Calculated properties

formula & symmetry & system & functional & remark & result \\
\hline
hexagonal Os & P6$_{3}$/mmc & unsupported 1.73-nm-thick nanosheet with (0001) faces, made, d = 8 ML, current parallel to [1$\bar{1}$00], T = 300 K & PBEsol + non-self-consistent spin-orbit coupling on rescaled r2SCAN geometries & not checked against measurements & ballistic conductance per width (Fermi level shifted by -0.2 eV) 26.3 G₀/nm; ballistic conductance per width (Fermi level shifted by -0.1 eV) 28.2 G₀/nm; ballistic conductance per width (Fermi level shifted by +0.1 eV) 29.2 G₀/nm; ballistic conductance per width (Fermi level shifted by +0.2 eV) 29.5 G₀/nm \\
the aqueous cleavage of the Si-O bond of Si(OH)3-OC2H5 (a cluster model of deposited SiO2) by HF2⁻ & - & 3 further explicit waters, etchant at 1 mol/L, associative path & r2SCAN-D4/SMD//B3LYP-D4 & this method missed its lab check & Gibbs energy barrier at 25 °C (largest rise from the reactants or any minimum reached first) 45.2 kJ/mol; log10 of the Eyring rate per bond in s⁻¹ (25 °C, 1 mol/L of etchant) 4.9 \\
monoclinic HfO$_{2}$ & - & Mo interstitial ($\mathrm{Mo_{i}}$), charge -3, spin 1/2, about C1 symmetry, nucleus: O with 3 Hf at 2.05 to 2.10 Å, 2.97 Å from the atom with the most spin & HSE06 & this charge is never the stable one & isotropic ¹⁷O hyperfine coupling a -33.3 MHz; axial ¹⁷O hyperfine coupling b (A∥ = a + 2b) -6.86 MHz; quadrupole coupling eQVzz/h of ¹⁷O 0.97 MHz; field-gradient asymmetry η 0.74; net spin on the atom (in its Voronoi cell) 0.079 electrons; net s spin on the atom (in its PAW sphere) 0.004 electrons \\
SiH2I2 adsorbed on bare cubic TaN(100), distorted & - & coverage 0.65 per nm², intact & r2SCAN+rVV10 & the thin slab distorts; the surface is metastable, as it has a lower form; at best metastable, as a reacted form is lower in r2SCAN+rVV10 & deformation energy of the surface 0.64 eV; deformation energy of the adsorbate 2.57 eV; interaction energy of the deformed adsorbate and surface -5.92 eV; nonlocal dispersion term of the adsorption energy -0.58 eV; zero-point energy change on adsorption 0.02 eV; highest harmonic wavenumber of the adsorbate 2264 cm-1 \\
zinc-blende ZnS(110), with one H2S for each top Zn, a third of them split into SH and H & - & band of the bend of SH bonded to three Zn (mixed with the rock of SH2 bonded to Zn; bend of SH bonded to Zn; 5 modes per cell), 1.2 nm² cell & rev-vdW-DF2 & - & harmonic wavenumber (intensity-weighted mean) 574 cm-1 \\
bare Cu(111) & - & HfCl4 adsorbed on a full inhibitor layer of 1,2,4-triazole (bound by triazole → C2H2N3* + ½ H2; 5.4 per nm²), 1.48 nm² cell, gas at 10 Pa & transition-state theory on optB88-vdW//r2SCAN+rVV10 & not checked against measurements; with estimated vibrations & log10 of the equilibrium fractional coverage by the intact molecule, ignoring reactions (250 °C) 0.0 \\
hydrogen–tin neutral-atom pair in isolation & - & lowest-energy electronic solution found, vs. two non-interacting atoms & scalar-relativistic ωB97M-V & not checked against measurements & interaction energy (0.05 Å apart) 9350.0 eV; interaction energy (0.07 Å apart) 5837.4 eV; interaction energy (0.1 Å apart) 3391.3 eV; interaction energy (0.125 Å apart) 2343.5 eV; interaction energy (0.15 Å apart) 1706.7 eV; interaction energy (0.2 Å apart) 1014.9 eV \\
porous organosilicate glass (SiCOH) with two methyl groups to three Si (modelled as Si27C18O45H54) & - & one CH4 molecule, at one cell's bottleneck, centred 2.39 Å from the nearest atom of the undisturbed glass, closest contact H to O 2.29 Å & r2SCAN on r2SCAN+rVV10 geometries & not checked against measurements; the glass is a bond-switching model; a lower path may be missing; the top is approximate, as no saddle converged & barrier to permeation (highest point of the easiest path through the glass, relative to the free gas) 0.04 eV; barrier to diffusion (highest point of the easiest path through the glass, relative to the lowest site) 0.11 eV \\
cubic Al & Fm$\bar{3}$m & interstitial nitrogen paired with off-centre substitutional sulfur on the aluminum site, 108-site supercell, N–S distance 3.40 Å, no shared host neighbors, N coordinated by 4 Al and S by 3 Al & RPBE on rescaled r2SCAN geometries & not checked against measurements; takes r2SCAN's k-mesh correction, which is too large for this functional; may include binding to the vacancy beside S & binding energy (positive if they attract) -0.437 eV \\
oxygen vacancy near the interface of nitridation-treated SiO$_{2}$ on the polar surfaces of 4H-SiC & - & SiO$_{2}$/C-face 4H-SiC(000$\bar{1}$) after nitridation, within the amorphous SiO$_{2}$ layer 5.4 Å from interface 2, bonded neighbors of the site: 2 Si & r2SCAN & one site in one model; a metastable level in HSE06; a lower state of another sort isn't counted; not converged with the cell's size; the same calculation in HSE06 missed its lab check & transition level above valence band of 4H-SiC (+2/+1) 0.52 eV \\
the gas-phase ligand exchange Ir(acac)(CO)2 + AlCl3 → IrCl(CO)2 + Al(acac)Cl2 & - & acac: acetylacetonate & r2SCAN-D4//ωB97X-D3(BJ) & not checked against measurements & reaction enthalpy at 298 K -54.1 kJ/mol \\
fluorine incorporated in place of oxygen in the amorphous Ga$_{2}$O$_{3}$ network & - & on a threefold O site with Ga neighbors at 1.83, 1.90 and 1.93 Å in the pristine host, Fermi energy at the conduction band edge, with respect to ½F$_{2}$ and ½O$_{2}$ & r2SCAN & a learned potential made the glass; not checked against measurements; one site in one model & formation energy (charge +1) 0.28 eV \\
perovskite SrTiO$_{3}$:Y,Al (1 Y_Sr + 1 Al_Ti per 8 f.u.) & - & one SQS supercell relaxed to zero stress, P1 symmetry, pseudocubic a ≤ b ≤ c & PBEsol & not checked against measurements; omits the quantum motion that keeps real SrTiO3 non-polar; includes local shifts around the defects & mean polar displacement of Ti along a 0.021 Å; mean polar displacement of Ti along b 0.037 Å; mean polar displacement of Ti along c 0.055 Å \\
enolic acetylacetone (acacH) on clean Ta(110) & - & adsorbed without dissociation, 0.81/nm² & r2SCAN+rVV10 & - & shortest bond from adsorbate C to surface Ta 2.23 Å; shortest bond from adsorbate O to surface Ta 2.12 Å; shortest bond from adsorbate H to surface Ta 2.22 Å; largest change in C-O bond length on adsorption 0.213 Å; largest change in C-C bond length on adsorption 0.091 Å; largest change in O-H bond length on adsorption -0.065 Å \\
TiBr$_{4}$ adsorbed at the fluorinated (0001) face of α-Al$_{2}$O$_{3}$, 15.3 bridging F per square nanometre & - & adsorbed without dissociation, 0.73/nm² & HSE06-D3//r2SCAN+rVV10 & not checked against measurements & adsorption energy (negative if bound) -0.62 eV \\
gadolinium and germanium co-doped monoclinic Hf$_{0.5}$Zr$_{0.5}$O$_{2}$ (P21/c) on 12.5% and 6.25% of cation sites respectively, with 3.12% of O sites vacant for charge compensation & - & cell and ions relaxed to zero stress, single Hf$_{13}$Zr$_{13}$Gd$_{4}$Ge$_{2}$O$_{62}$ SQS cell & HSE06 & not checked against measurements; 4f levels left out & calculated band gap (counting any defect levels) 5.25 eV \\